Calculated properties

| Compound | Space group | Case | Method | Remark | Result |
|---|---|---|---|---|---|
| hafnium oxide (HfO2) | #14 | baddeleyite-type, a < b < c setting, β = 100°, [001] compression with zero transverse and shear stresses | r²SCAN | the structure may change to another form before the highest stress; past the first instability in r2SCAN | transverse strain (along [010], at 26% compressive strain) 6.9 %; transverse strain (along [010], at 27% compressive strain) 7.8 %; transverse strain (along [010], at 28% compressive strain) 8.7 %; transverse strain (along [010], at 30% compressive strain) 10.3 % |
| 180°-twisted PtSe2 bilayer shifted halfway from AbC AcB to AbC BaC stacking | - | site order bottom to top, uppercase = anion, symmetric double-gate doping, T_el = 300 K, fixed ions | r²SCAN+rVV10 | not checked against measurements | electronic free energy relative to AbC AcB stacking with 3×10¹³ electrons per cm² 24.43 meV per unit cell |
| reduced-density amorphous InGaZnO4 (ρ = 5.53 g cm⁻³) | - | O atom (bonded to 1 In, 1 Ga and 2 Zn; 3.02 Å from the defect) at interstitial H (charge -1; as H on metal; nearest metals Zn at 1.8 Å, In at 1.9 Å, Zn at 2.5 Å, Ga at 2.8 Å and In at 3.1 Å) | r²SCAN | not checked against measurements; a learned potential made the glass; usually not the lowest form at this charge; without the cell's charged background, about 0.2 eV higher per unit of positive charge; with the core hole its sign may differ | initial-state O 1s binding-energy shift (relative to its element's mean in the defect-free film) 0.25 eV; initial-state O 1s binding-energy shift (relative to the same atom without the defect) -0.24 eV |
| amorphous In-Ga-Zn oxide (In:Ga:Zn = 1:3:6) | - | Zn atom (bonded to 4 O; 3.58 Å from the defect) at interstitial H (charge -1; as H on metal; nearest metals Zn at 1.7 Å, In at 1.8 Å, In at 2.7 Å, Zn at 3.3 Å and In at 3.4 Å) | r²SCAN | such values missed their lab check; a learned potential made the glass; usually not the lowest form at this charge | quadrupole coupling C_Q of ⁶⁷Zn -26.0 MHz; field-gradient asymmetry η 0.32 |
| aqueous cleavage of the Si-O bond of Si(OSiH3)2(SiH3)-OSiH3 (a cluster model of silicon's native oxide) by acid hydrolysis with H3O⁺ | - | associative attack at 1 molar etchant, with 3 more water molecules included explicitly | PBE0-D3(BJ)/SMD//B3LYP-D4 | this method missed its lab check; probably too high, as the hydronium must stay beside the bond | Gibbs energy barrier at 25 °C (largest rise from the reactants or any minimum reached first) 98.4 kJ/mol; log10 of the Eyring rate per bond in s⁻¹ (25 °C, 1 mol/L of etchant) -4.4 |
| one Cu atom on free-standing pristine monolayer MoS2 in the 1H phase, under 4% biaxial tension | - | - | rev-vdW-DF2 on r²SCAN+rVV10 geometries | the same calculation in r2SCAN+rVV10 missed its lab check | binding energy (at its deepest site, against the free atom, positive if bound) 1.71 eV; energy relative to the free atom (at the transition state for passing through) 0.96 eV |
| gas-phase reaction Mo(N(CH3)2)4 + SiH3OH → Mo(N(CH3)2)3(OSiH3) + HN(CH3)2 | - | second reactant: a molecular model of a lone silanol, in its smallest model; surface modeled: silica | r²SCAN-D4//ωB97X-D3(BJ) | not checked against measurements | reaction enthalpy at 298 K -26.3 kJ/mol |
| substitutional point defect O_B in an unsupported h-BN monolayer | - | - | rev-vdW-DF2 | the same atoms are lower as another defect; depends on the cell's size; a lower bound, as the guest's own compounds aren't counted; not checked against measurements | formation energy when neutral (B-rich, with O from O2 gas) 7.44 eV; formation energy when neutral (N-rich, with O from O2 gas) 4.89 eV |
| bare β-Ga2O3(010) | - | S atom (in C2H5S; bonded to C, and to 2 Ga of the surface) of reacted EtSH (split into C2H5S (on Ga) and H (on O)), coverage 0.73 per nm² | HSE06 ΔSCF on r²SCAN+rVV10 geometries | its lab check passed, but had no case like this; the surface is metastable, as it has a lower form; other products may be lower | core-level S 2p3/2 binding energy (from the vacuum level of the adsorbate-free surface, calibrated to one measured line) 168.67 eV |
| near-interface Si dangling bond (back bonds: 2 Si, 1 O) in Al2O3 on Si(001) | - | 0.6 Å into the Si from interface 1, the upper (001) face of Si against Al2O3, total charge +1, reaction: Si-H + H on an anion → bare Si + H2 | r²SCAN | one path at one site in one model; the same calculation in HSE06 missed its lab check | energy of the initial state relative to the neutral dangling bond alone, H2 in the gas and a hole at the valence edge of Si -1.14 eV; energy of the transition state relative to the neutral dangling bond alone, H2 in the gas and a hole at the valence edge of Si -0.05 eV; energy of the final state relative to the neutral dangling bond alone, H2 in the gas and a hole at the valence edge of Si -0.11 eV |
| clean Ir(111) | - | surface Ir atom (bonded to 9 Ir, and to C of the adsorbate; 0.1 Å above the adsorbate-free surface's top heavy atom) beside intact adsorbed CF3, at a coverage of 0.98/nm² | r²SCAN+rVV10 | - | shortest bond length Ir-Ir 2.73 Å; longest bond length Ir-Ir 2.78 Å; bond length Ir-C (to the adsorbate) 2.06 Å |
| gaseous CH3CCl3⁻ | - | doublet, in loosely held pieces, anion of: 1,1,1-trichloroethane | ωB97X-D3(BJ) | - | shortest C-H distance 1.091 Å; C-C distance 1.481 Å; shortest C-Cl distance 1.712 Å |